Q: What does DFT-r2SCAN give for an interstitial Co impurity in hydrogenated silicon carbonitride dielectric (amorphous SiCN:H, [H] = 21 at.%) (q = 0, average of the lowest-energy sites of the cells) (remark: not checked against measurements; the glass is a bond-switching model; the guest binds to a flaw of the glass in some cells; the glass settled further in some cells)?
A: The solution energy (against bulk Co) is 0.81 eV and the solution energy (against a free Co atom) is -3.82 eV.

Task: estimate the optB88-vdW//rev-vdW-DF2 result for SiH<sub>3</sub> on the (0001) face of ruthenium precovered by N,N′-dimethylacetamidinate at 3.1 per nm² (1.59 nm² cell, Me-amd: N,N'-dimethylacetamidinate) (remark: the same calculation in rev-vdW-DF2 missed its lab check on clean surfaces; the clean surface's cell may differ in width).
Answer: change in adsorption energy from the clean surface (positive if weaker) 0.58 eV

Q: What does r2SCAN+rVV10 give for polar orthorhombic (Pca21) HfO2 with Y on 6.25% of the cation sites and compensating vacancies on 1.56% of the O sites, with the dopants filling adjacent cation planes in turn, normal to the polar phase's b axis (stress-free, Hf30Y2O63 cell, single domain, axis 1 the long one and 3 along the polarization as counted from fluorite) (remark: not checked against measurements)?
A: The elastic constant C11 is 389 GPa, the elastic constant C22 is 395 GPa, the elastic constant C33 is 386 GPa, the elastic constant C23 is 126 GPa, the elastic constant C13 is 113 GPa and the elastic constant C12 is 150 GPa.

Task: estimate the DD-r2SCAN result for Re on the Zn site (Re<sub>Zn</sub>) in zinc oxide (ZnO) (lowest-energy structure taken separately for each charge) (remark: not checked against measurements).
Answer: lowest principal value of the elastic dipole (positive if it expands the crystal) (charge +2, Fermi level at the valence band top) 6.6 eV, middle principal value of the elastic dipole (positive if it expands the crystal) (charge +2, Fermi level at the valence band top) 10.7 eV and highest principal value of the elastic dipole (positive if it expands the crystal) (charge +2, Fermi level at the valence band top) 17.6 eV

Q: What does DFT-HSE06 give for As on O's site in rhombohedral YOF in R-3m (remark: the carriers may be the host's own; a charge may not be stable; not checked against measurements)?
A: The highest stable charge is 7 e.

Task: estimate the rev-vdW-DF2 result for the dissociation of adsorbed Al(CH<sub>3</sub>)<sub>3</sub> into adsorbed Al(CH<sub>3</sub>)<sub>2</sub> and CH<sub>3</sub> on the Al/Rh-terminated RhAl(110) surface bearing 5.9 Cl atoms per nm² (supercell area of 1.01 nm²) (remark: this method missed its lab check on clean surfaces' barriers; the layer rearranges into a higher form than its reference, and a lower one may exist; the clean surface's value is doubtful).
Answer: energy of the transition state less that on the clean surface, both relative to the gas 0.78 eV

Q: What does r2SCAN on HSE06 geometries give for a H–Al defect pair (H<sub>i</sub>–Al<sub>La</sub>) in A-type lanthanum oxide (charge 0, spin 1/2, about C1 symmetry, nucleus: La with 7 O at 2.33 to 2.80 Å and 1 H at 2.69 Å, with the most spin) (remark: this charge is never the stable one; the cell is far too small for this state; the isotropic part lacks core polarization)?
A: The isotropic ¹³⁹La hyperfine coupling a is 61.7 MHz and the axial ¹³⁹La hyperfine coupling b (A∥ = a + 2b) is 9.91 MHz.

Task: estimate the PBEsol on r2SCAN geometries result for Y migration by the vacancy mechanism in ZrB2 in P6/mmm (on Zr's site, paired with a vacancy of Zr, rich limits set by the pure elements or spontaneous vacancies, ignoring other compounds) (remark: the same calculation in r2SCAN missed its lab check; may not be converged with the cell's size; diffusion in real samples may be far faster).
Answer: activation energy of diffusion with equilibrium vacancies (Zr-rich) 11.97 eV and activation energy of diffusion with equilibrium vacancies (B-rich) 8.73 eV

Task: estimate the DFT-r2SCAN result for an O vacancy with added N near the interface of nitrided SiO2 on the polar faces of 4H-SiC (0.9 Å from interface 1 on the nitrided amorphous SiO<sub>2</sub> side, Si face (0001) of 4H-SiC) (remark: one site in one model; not checked against measurements).
Answer: binding energy (positive if bound) relative to a free N atom (charge 0 before and after) 5.21 eV, binding energy (positive if bound) relative to a free N atom (Fermi level at the VBM of 4H-SiC) 5.21 eV, binding energy (positive if bound) relative to a free N atom (Fermi level at mid-gap of 4H-SiC) 5.56 eV and binding energy (positive if bound) relative to a free N atom (Fermi level at the CBM of 4H-SiC) 6.86 eV

Q: What does HSE06 ΔSCF on r2SCAN+rVV10 geometries give for a surface Hf atom (bonded to 6 O, and to O of the adsorbate; 1.6 Å below the adsorbate-free surface's top heavy atom) beside reacted CoCp(CO)2 (turned into C7H7CoNO2 (with NH2 from the slab, on Hf)) on aminated monoclinic HfO<sub>2</sub>(001) slab with 3.8 NH<sub>2</sub> and 3.8 OH per nm², both in bridge sites (areal coverage of 0.95 per square nanometer) (remark: its lab check passed, but had no case like this; the surface is metastable, as it has a lower form; its calibration, in a metal, may not carry over; other products may be lower; less sure, as electrons probably drifted into a level that the hole pulls down; less sure for a transition metal in a compound)?
A: The core-level Hf 4f7/2 binding energy (from the vacuum level of the adsorbate-free surface, calibrated to one measured line) is 20.83 eV.

Q: What does r2SCAN+rVV10 give for one Ne atom in a-TiSi<sub>2</sub>O<sub>6</sub> (most favorable site in one cell, center to nearest glass atom 2.91 Å before insertion, shortest contact after insertion 3.11 Å for Ne–O, no thermal motion) (remark: a learned potential made the glass; bonds of the glass change; counted from a lower form of the glass)?
A: The harmonic wavenumber of the guest with the glass held still (highest mode) is 70 cm-1, the harmonic wavenumber of the guest with the glass held still (2nd highest mode) is 50 cm-1 and the harmonic wavenumber of the guest with the glass held still (3rd highest mode) is 50 cm-1.

Task: estimate the rev-vdW-DF2 result for CH<sub>2</sub> adsorbed on Al/Cu-terminated η2-CuAl(001) (axes b < c < a).
Answer: net Bader charge on the adsorbate -1.34 e, work function change on adsorption (one adsorbate per 1.23 nm²) 0.17 eV and highest harmonic wavenumber of the adsorbate 2972 cm-1

Q: What does HISS give for C_O-H complex near the a-Al<sub>2</sub>O<sub>3</sub>/a-InGaZn<sub>4</sub>O<sub>7</sub> interface (1.9 Å deep in a-InGaZn<sub>4</sub>O<sub>7</sub>, measured from interface 1) (remark: one site in one model; a metastable level in HSE06; the glass itself may hold the carrier; the passivant doesn't stay bonded at the defect; includes a wider rearrangement of the stack; its depth differs with its charge; the same calculation in HSE06 missed its lab check)?
A: The transition level above valence band of amorphous InGaZn4O7 (+3/+2) is 2.83 eV.

Q: What does HISS give for H_i in a-In-Ge-O (In:Ge = 5:1) (sample #4 (155 atoms), Fermi level at the CBM, relative to ½H<sub>2</sub>) (remark: a learned potential made the glass; not checked against measurements; includes a lasting rearrangement of the glass)?
A: The formation energy at the most stable site (charge -1, as a hydroxyl beside two trapped electrons) is -0.46 eV.

Task: estimate the CCSD(T)//ωB97X-D3(BJ) result for the electron-impact fragmentation of TaCl<sub>4</sub>(NH<sub>2</sub>) gas into the cation TaCl<sub>3</sub>(NH<sub>2</sub>)⁺ and the atomic anion Cl⁻ (remark: not checked against measurements).
Answer: thermochemical threshold energy at 0 K 7.12 eV

Task: estimate the PBEsol on HSE06 geometries result for a Zr–Ca defect pair (Zr<sub>Y</sub>–Ca<sub>Y</sub>) in cubic yttrium oxide (charge -1, spin 1/2, on the Y site with 6 O at a mean 2.28 Å and the Y site with 6 O at a mean 2.28 Å, about C1 symmetry, nucleus: O with 1 Zr at 2.15 Å and 3 Y at 2.25 to 2.32 Å, 2.15 Å from the atom with the most spin).
Answer: isotropic ¹⁷O hyperfine coupling a -8.61 MHz, axial ¹⁷O hyperfine coupling b (A∥ = a + 2b) -3.75 MHz, quadrupole coupling eQVzz/h of ¹⁷O -1.23 MHz and net spin on the atom (in its Voronoi cell) 0.069 electrons

Task: estimate the DFT-HSE06 result for Sc on Al's site next to Y on Al's site in wurtzite AlN in P63mc (charge -1, spin 1/2, about C1 symmetry).
Answer: net spin on all the Al atoms 0.20 electrons, net spin on all the N atoms 0.24 electrons, net spin on all the Sc atoms 0.34 electrons and net spin on all the Y atoms 0.21 electrons

Q: What does HSE06 on r2SCAN geometries give for an O atom (bonded to 1 In, 1 Ga and 2 Zn; 3.92 Å from the defect) at interstitial H (charge +1; as a hydroxyl; nearest metals Ga at 2.3 Å, In at 2.5 Å, In at 2.5 Å, Ga at 2.6 Å and Ga at 2.8 Å) in non-crystalline In–Ga–Zn oxide with [In]:[Ga]:[Zn] = 1:4:1 (remark: such values missed their lab check; a learned potential made the glass)?
A: The quadrupole coupling C_Q of ¹⁷O is 4.25 MHz.

Q: What does r2SCAN+rVV10 give for one V atom on free-standing graphene with a six-atom hole (one ring) whose 6 rim atoms each carry one F (remark: this method missed its lab check)?
A: The energy relative to the free atom (at the transition state for passing through) is -1.27 eV, the energy relative to bulk V (at the transition state for passing through) is 3.64 eV and the energy relative to an adatom on the pristine sheet (at the transition state for passing through) is -0.19 eV.

Task: estimate the HSE06 on r2SCAN+rVV10 geometries result for Na-Sc co-doped wurtzite ZnO with 8.33% Na and 8.33% Sc on the cation sites (no applied stress, one quasirandom Zn<sub>40</sub>Na<sub>4</sub>Sc<sub>4</sub>O<sub>48</sub> supercell, lowest-energy route found for polarity inversion of 48 f.u., path unconstrained).
Answer: calculated band gap (at the transition state) 2.73 eV

Q: What does G0W0@ωB97X-D3(BJ)//ωB97X-D3(BJ) give for gaseous MgCp(vinyl) (name: (cyclopentadienyl)(vinyl)magnesium) (remark: not checked against measurements)?
A: The binding energy of occupied level 2 (counted from the highest, with levels of like energy grouped) is 9.5 eV, the binding energy of occupied level 3 (counted from the highest, with levels of like energy grouped) is 13.1 eV, the binding energy of occupied level 4 (counted from the highest, with levels of like energy grouped) is 13.3 eV, the binding energy of occupied level 5 (counted from the highest, with levels of like energy grouped) is 13.8 eV, the binding energy of occupied level 6 (counted from the highest, with levels of like energy grouped) is 13.9 eV and the binding energy of occupied level 7 (counted from the highest, with levels of like energy grouped) is 14.7 eV.

Q: What does ωB97M-V/SMD//B3LYP-D4 give for the aqueous cleavage of the Ga-O bond of Ga(OH)2(H2O)-OZn(OH)(H2O)2 (a cluster model of an oxide of In, Ga, Zn or Sn, such as IGZO or ITO) by water (3 further explicit waters, in pure water, hydrolysis) (remark: this method missed its lab check; includes the metal's uptake of water; the metal may hold too few waters; forms with a further bridge, which can be much lower, were left out)?
A: The Gibbs energy of the transition state relative to the separated reactants (Ga-O breaks, 25 °C) is 25.8 kJ/mol.

Task: estimate the rev-vdW-DF2 result for atomic N on Cl-precovered Ir(111) (7.8 Cl/nm²) (supercell area of 1.03 nm²) (remark: the layer rearranges into a higher form than its reference, and a lower one may exist; the search may have missed a lower arrangement of the layer).
Answer: shortest bond from adsorbate N to surface Ir 1.96 Å

Q: What does DD-PBE0 on HSE06 geometries give for vanadium at an interstitial site in zinc-blende SiGe (an ordered alloy, charge +1, spin 2, about Td symmetry, nucleus: V with 4 Si at 2.51 Å and 6 Ge at 2.80 to 2.82 Å, part of the defect and with the most spin) (remark: not checked against measurements; the ground state is unsure; a mean over unlike nuclei or directions)?
A: The quadrupole coupling eQVzz/h of ⁵¹V is 0.00 MHz.